Computed values

PBE0-D3(BJ)//ωB97X-D3(BJ) predicts that gas-phase ligand exchange between CuCl and BH$_3$ to form CuH and BH$_2$Cl (remark: not checked against measurements) has an enthalpy change from reactants to products at 298 K of 15.2 kJ mol⁻¹.
r²SCAN-D4//PBE0-D3(BJ) predicts that the gas-phase reaction SeH(hmds) → Se + SiMe3(NHSiMe3) (hmds: bis(trimethylsilyl)amido) (remark: not checked against measurements) has a reaction enthalpy change, ΔH$_{rxn}$ (298 K) of 113.1 kJ mol⁻¹.
ωB97M-V//ωB97X-D3(BJ) gives the protonolysis reaction ScCl3(g) + H2O2(g) → Sc(OOH)Cl2(g) + HCl(g) (remark: this method missed its lab check on transition metals' reaction enthalpies) an enthalpy change from reactants to products at 298 K of -17.3 kJ mol⁻¹, a Δ$_r$G(100 °C, 1 bar) of -13.7 kJ mol⁻¹, a Δ$_r$G(200 °C, 1 bar) of -12.8 kJ mol⁻¹, a Δ$_r$G(300 °C, 1 bar) of -12.2 kJ mol⁻¹ and a Δ$_r$G(400 °C, 1 bar) of -11.6 kJ mol⁻¹.
r²SCAN-D4//PBE0-D3(BJ) predicts that the gas-phase reaction TiCp2Me2 + NH3 → TiCp2Me(NH2) + CH4 (remark: not checked against measurements) has a reaction enthalpy change, ΔH$_{rxn}$ (298 K) of -104.6 kJ mol⁻¹.
ωB97M(2)//PBE0-D3(BJ) gives the gas-phase reaction Ta(NMe2)5 + NH3 → Ta(NH2)(NMe2)4 + HNMe2 (remark: not checked against measurements) a reaction enthalpy change, ΔH$_{rxn}$ (298 K) of -0.9 kJ mol⁻¹.
ωB97M(2)//PBE0-D3(BJ) predicts that the gas-phase reaction Ge(dmap)2 + H2O → Ge(OH)(dmap) + Hdmap (dmap: 1-dimethylamino-2-propoxo) (remark: not checked against measurements) has a reaction enthalpy change, ΔH$_{rxn}$ (298 K) of 26.5 kJ mol⁻¹.
ωB97M-V//PBE0-D3(BJ) predicts that the gas-phase reaction Si(iPr)F3 → SiHF3 + propene (remark: not checked against measurements) has a reaction enthalpy change, ΔH$_{rxn}$ (298 K) of 130.0 kJ mol⁻¹, a reaction Gibbs energy, Δ$_r$G, at T = 298 K and p = 1 bar of 81 kJ mol⁻¹, a reaction Gibbs energy, Δ$_r$G, at T = 500 K and p = 1 bar of 47 kJ mol⁻¹ and a reaction Gibbs energy, Δ$_r$G, at T = 700 K and p = 1 bar of 14 kJ mol⁻¹.
PW6B95-D3(BJ)//ωB97X-D3(BJ) predicts that the gas-phase ligand exchange SiH(N(CH3)2)3 + AlH3 → SiH2(N(CH3)2)2 + AlH2(N(CH3)2) (remark: not checked against measurements) has an enthalpy change from reactants to products at 298 K of -30.8 kJ mol⁻¹.